A self-supporting film (orientation (111), thickness 4.95 nm) of Cu in No. 225 (24 monolayers, 300 K, transport along [1-21]) was studied in r²SCAN (remark: not checked against measurements), where its ballistic Landauer conductance per unit width at μ − EF = -0.2 eV equals 68.1 G₀/nm, its ballistic Landauer conductance per unit width at μ − EF = -0.1 eV equals 68.2 G₀/nm, its ballistic Landauer conductance per unit width at μ − EF = +0.1 eV equals 69.1 G₀/nm and its ballistic Landauer conductance per unit width at μ − EF = +0.2 eV equals 69.0 G₀/nm.

Within r²SCAN, a self-supporting film (orientation (110), thickness 0.68 nm) of Ir in No. 225 (5 atomic planes, ordered array of 9.5 O adatoms per nm² on the upper surface, at 300 K, current flow in the [001] direction) (remark: not checked against measurements) is found to have a width-normalised Sharvin conductance GSh/W of 6.00 G₀/nm, a G_ballistic/A of 0.683 ×10¹⁵ S/m², a bulk-normalized ballistic conductance per area of 0.338 and a σ/σ_bulk (same constant τ) of 0.147.

Within RPBE on rescaled r2SCAN geometries, a free-standing 0.8 nm thick (0001) film of MoP in P-6m2 (5 atomic layers, both faces Mo-terminated, 300 K, current along [11-20]) (remark: not checked against measurements; functionals differ widely on its moments) is found to have a ballistic Landauer conductance per unit width at μ − EF = -0.2 eV of 9.37 G₀/nm, a ballistic Landauer conductance per unit width at μ − EF = -0.1 eV of 9.38 G₀/nm, a ballistic Landauer conductance per unit width at μ − EF = +0.1 eV of 8.11 G₀/nm and a ballistic Landauer conductance per unit width at μ − EF = +0.2 eV of 6.34 G₀/nm.

Within PBEsol on rescaled r2SCAN geometries, a self-supporting film (orientation (110), thickness 1.42 nm) of AlNi in No. 221 (7 monolayers, 300 K, transport along [001]) (remark: not checked against measurements) is found to have a ballistic Landauer conductance per unit width at μ − EF = -0.2 eV of 17.1 G₀/nm, a ballistic Landauer conductance per unit width at μ − EF = -0.1 eV of 17.3 G₀/nm, a ballistic Landauer conductance per unit width at μ − EF = +0.1 eV of 17.5 G₀/nm and a ballistic Landauer conductance per unit width at μ − EF = +0.2 eV of 17.3 G₀/nm.

Within r²SCAN, a self-supporting film (orientation (111), thickness 0.69 nm) of Al in No. 225 (3 atomic planes, ordered array of 7.3 N adatoms per nm² on the upper surface, at 300 K, current flow in the [1-21] direction) (remark: not checked against measurements) is found to have a ballistic Landauer conductance per unit width at μ − EF = -0.2 eV of 8.24 G₀/nm, a ballistic Landauer conductance per unit width at μ − EF = -0.1 eV of 7.86 G₀/nm, a ballistic Landauer conductance per unit width at μ − EF = +0.1 eV of 6.68 G₀/nm and a ballistic Landauer conductance per unit width at μ − EF = +0.2 eV of 7.08 G₀/nm.

A free-standing 0.72 nm thick (100) film of NiSi2 in Fm-3m (5 atomic layers, both faces Si-terminated, 300 K, current along [011]) was studied in r²SCAN (remark: not checked against measurements), where its ballistic Landauer conductance per unit width at μ − EF = -0.2 eV equals 9.11 G₀/nm, its ballistic Landauer conductance per unit width at μ − EF = -0.1 eV equals 9.02 G₀/nm, its ballistic Landauer conductance per unit width at μ − EF = +0.1 eV equals 9.12 G₀/nm and its ballistic Landauer conductance per unit width at μ − EF = +0.2 eV equals 9.22 G₀/nm.

A self-supporting film (orientation (110), thickness 1.78 nm) of Mo in No. 229 (8 monolayers, 300 K, transport along [1-1-1]) was studied in RPBE on rescaled r2SCAN geometries (remark: not checked against measurements), where its width-normalised Sharvin conductance GSh/W equals 30.6 G₀/nm, its G_ballistic/A equals 1.32 ×10¹⁵ S/m², its bulk-normalized ballistic conductance per area equals 1.08 and its σ/σ_bulk (same constant τ) equals 0.906.

A free-standing 1.8 nm thick (110) film of CoAl in Pm-3m (9 atomic layers, 300 K, current along [1-10]) was studied in RPBE on rescaled PBEsol geometries (remark: not checked against measurements), where its width-normalised Sharvin conductance GSh/W equals 7.90 G₀/nm, its G_ballistic/A equals 0.335 ×10¹⁵ S/m², its bulk-normalized ballistic conductance per area equals 0.799 and its σ/σ_bulk (same constant τ) equals 0.657.